Computed values

Calculations on Sc3In3BN7 (R3m) with r²SCAN (remark: doubtful) yield a mean electronic relative permittivity of 9.780 and a long-wavelength refractive index (mean over directions) of 3.127.
With HLE16, we obtain for beryllium telluride (P42/mnm) a mean electronic relative permittivity of 5.912, a long-wavelength refractive index (mean over directions) of 2.431 and a birefringence (extraordinary less ordinary index) of -0.036. Measurements on BeTe (F-43m) find a refractive index of 2.65 (at 589 nm). Measurements on BeTe (zinc blende, F-43m) find an electronic permittivity of 7 (298 K, infrared reflection).
With LDA, we obtain for K1 Na2 O4 V1 (I-42m) (at 2.5 GPa) a mean electronic relative permittivity of 2.954, a long-wavelength refractive index (mean over directions) of 1.719 and a birefringence (extraordinary less ordinary index) of 0.008.
With HLE16, we obtain for B3AlP3Sb (Cm) (remark: doubtful) a mean electronic relative permittivity of 9.024 and a long-wavelength refractive index (mean over directions) of 3.004.
With r²SCAN, we obtain for LaYW2N6 (Amm2) a mean electronic relative permittivity of 7.485 and a long-wavelength refractive index (mean over directions) of 2.736.
With PBEsol, we obtain for Hf2 O8 Pb1 Sn1 (C2) a mean electronic relative permittivity of 5.858 and a long-wavelength refractive index (mean over directions) of 2.420.
With r2SCAN+D4, we obtain for Mg2Cd3Se2Te3 (Imm2) (at 8 GPa) a mean electronic relative permittivity of 6.024 and a long-wavelength refractive index (mean over directions) of 2.454.
With r²SCAN, we obtain for Fr2 I6 In1 Tl1 (Fm-3m) (on the lattice of Fr2TlInBr6) a mean electronic relative permittivity of 6.604, a long-wavelength refractive index (mean over directions) of 2.570 and a birefringence (extraordinary less ordinary index) of 0.000.